compound & space group & case & theory & remark & result \\
\hline
ordered WS$_{0.75}$Se$_{1.25}$ & P3m1 & +3% biaxial strain in the (0001) plane, other dimensions held & PBE+D3(BJ) & - & energy relative to the unstrained cell 25.47 meV/atom; mean in-plane stress, positive in tension 6.997 GPa \\
Br$_2$CsISn & Amm2 & -2% uniaxial strain along [001] & PBEsol & - & energy relative to the unstrained cell 1.166 meV/atom; uniaxial stress, positive in tension -0.451 GPa \\
WC-type NbN & P-6m2 & -0.75% biaxial strain in the (11-20) plane & SevenNet-l3i5 (machine-learned potential) & - & energy relative to the unstrained cell 2.716 meV/atom; mean in-plane stress, positive in tension -5.210 GPa \\
MoSSe & P6$_3$mc & +2.4% biaxial strain in the (0001) plane & PBE+D3(BJ) & - & energy relative to the unstrained cell 15.17 meV/atom; mean in-plane stress, positive in tension 5.513 GPa \\
CN$_3$Zr$_4$ & R$\bar{3}$m & +2.4% biaxial strain in the (0001) plane & PET-OMat-S (machine-learned potential) & - & energy relative to the unstrained cell 18.66 meV/atom; mean in-plane stress, positive in tension 9.916 GPa \\
ordered Ga$_{0.75}$Al$_{0.25}$N & Cm & -1% biaxial strain in the (010) plane & GFN1-xTB (tight binding) & - & energy relative to the unstrained cell 1.604 meV/atom; mean in-plane stress, positive in tension -2.028 GPa \\
Cu$_2$Sb$_2$Sr & P4/nmm & +1% biaxial strain in the (001) plane & PET-OMAD-S (machine-learned potential) & - & energy relative to the unstrained cell 1.279 meV/atom; mean in-plane stress, positive in tension 0.908 GPa \\
Al$_2$NP & R3m & -0.5% uniaxial strain along [11-20] & PBE+D3(BJ) & - & energy relative to the unstrained cell 0.133 meV/atom; uniaxial stress, positive in tension -0.613 GPa \\
ordered In$_{0.375}$Ga$_{0.5}$Al$_{0.125}$As & Pm & -2% biaxial strain in the (001) plane & PET-OMat-S (machine-learned potential) & - & energy relative to the unstrained cell 7.504 meV/atom; mean in-plane stress, positive in tension -2.328 GPa \\
ordered W$_{0.5}$Mo$_{0.5}$O$_3$ & Cmm2 & +3% uniaxial strain along [001] & PBEsol & - & energy relative to the unstrained cell 3.465 meV/atom; uniaxial stress, positive in tension 2.526 GPa \\
C$_3$Hf$_3$N$_4$Nb$_4$ & Cm & +1% uniaxial strain along [010] & SevenNet-l3i5 (machine-learned potential) & - & energy relative to the unstrained cell 1.072 meV/atom; uniaxial stress, positive in tension 2.974 GPa \\
MgZn3S4 & Pmm2 & +3% biaxial strain in the (001) plane, other dimensions held & SevenNet-0 (machine-learned potential) & - & energy relative to the unstrained cell 16.02 meV/atom; mean in-plane stress, positive in tension 3.829 GPa \\
ordered In$_{0.25}$Ga$_{0.5}$Al$_{0.25}$Sb & Pmm2 & -2.4% biaxial strain in the (001) plane & r2SCAN & - & energy relative to the unstrained cell 9.522 meV/atom; mean in-plane stress, positive in tension -2.147 GPa \\
ordered W$_{0.75}$Mo$_{0.25}$O$_3$ & Amm2 & -1.2% uniaxial strain along [010] & PET-MAD-S 1.6 (machine-learned potential) & - & energy relative to the unstrained cell 1.317 meV/atom; uniaxial stress, positive in tension -2.514 GPa \\
C & - & sheet, +0.8% biaxial strain in its plane & PBE & - & energy relative to the unstrained cell 4.235 meV/atom; mean in-plane stress, positive in tension 3.203 N/m \\
LaY & R3m & -0.5% biaxial strain in the (0001) plane & PET-OMAD-S (machine-learned potential) & - & energy relative to the unstrained cell 0.241 meV/atom; mean in-plane stress, positive in tension -0.228 GPa \\
B$_2$Mo$_5$Si (T2) & - & +1.2% biaxial strain in the (001) plane & MACE-MPA-0 (machine-learned potential) & - & energy relative to the unstrained cell 5.524 meV/atom; mean in-plane stress, positive in tension 5.677 GPa \\
ordered Sn$_{0.5}$GeSi$_{1.5}$N$_4$ & Pm & +1% uniaxial strain along [010] & PET-OMat-S (machine-learned potential) & - & energy relative to the unstrained cell 1.390 meV/atom; uniaxial stress, positive in tension 3.567 GPa \\
ordered Sn$_{0.75}$Ge$_{0.25}$ & P$\bar{4}$m2 & -1.6% biaxial strain in the (001) plane & GFN1-xTB (tight binding) & - & energy relative to the unstrained cell 3.090 meV/atom; mean in-plane stress, positive in tension -1.030 GPa \\
CuIn$_2$O$_6$Sn & P$\bar{6}$m2 & -0.5% biaxial strain in the (0001) plane & CHGNet 0.3.0 (machine-learned potential) & - & energy relative to the unstrained cell 0.475 meV/atom; mean in-plane stress, positive in tension -1.191 GPa \\
ordered Ta$_{0.5}$Nb$_{0.5}$P & Imm2 & +3% uniaxial strain along [010] & WC & - & energy relative to the unstrained cell 10.62 meV/atom; uniaxial stress, positive in tension 7.072 GPa \\
CoFe$_2$Ni & P4/mmm & -2.25% uniaxial strain along [100], other dimensions held & MEAM (force field) & - & energy relative to the unstrained cell 4.341 meV/atom; uniaxial stress, positive in tension -5.542 GPa \\
W2S3Se & P3m1 & +3% uniaxial strain along [11-20] & PBE & doubtful: it includes the strain energy of another functional's geometry & energy relative to the unstrained cell 2.259 meV/atom \\
ordered Ga$_{0.5}$Al$_{0.5}$P & P3m1 & +3% uniaxial strain along [0001], other dimensions held & MACE-MPA-0 (machine-learned potential) & - & energy relative to the unstrained cell 10.51 meV/atom; uniaxial stress, positive in tension 5.219 GPa \\
tetragonal perovskite BaO$_3$Ti & - & +1% uniaxial strain along [001] & rigid-ion Morse (force field) & doubtful & energy relative to the unstrained cell 0.522 meV/atom; uniaxial stress, positive in tension 1.274 GPa \\
ordered Cd$_{0.25}$Zn$_{0.75}$ & Pmm2 & -0.8% uniaxial strain along [010] & MACE-MPA-0 (machine-learned potential) & - & energy relative to the unstrained cell 0.113 meV/atom; uniaxial stress, positive in tension -0.275 GPa \\
HfO$_2$ & P4$_2$/nmc & -1.6% uniaxial strain along [100] & MACE-MPA-0 (machine-learned potential) & - & energy relative to the unstrained cell 1.730 meV/atom; uniaxial stress, positive in tension -3.127 GPa \\
Pt4Ni2CuAgAl8 & Imm2 & +1% biaxial strain in the (001) plane & PBE & doubtful & energy relative to the unstrained cell 1.062 meV/atom \\
GeSiSn & C2/m & -0.5% biaxial strain in the (001) plane & GFN1-xTB (tight binding) & - & energy relative to the unstrained cell 0.433 meV/atom; mean in-plane stress, positive in tension -0.449 GPa \\
NbS$_8$Ti$_2$V & Pmmm & +1.5% shear strain between [010] and [100] & SevenNet-0 (machine-learned potential) & - & energy relative to the unstrained cell 0.512 meV/atom; shear stress 0.557 GPa \\
ordered Sn$_{0.25}$Si$_{0.75}$ & Fmm2 & +1.8% shear strain between [100] and [001] & LDA & - & energy relative to the unstrained cell 1.023 meV/atom; shear stress 0.766 GPa \\
ordered InP$_{0.5}$Sb$_{0.5}$ & P3m1 & +1.5% uniaxial strain along [0001] & RPBE & - & energy relative to the unstrained cell 1.623 meV/atom; uniaxial stress, positive in tension 1.214 GPa \\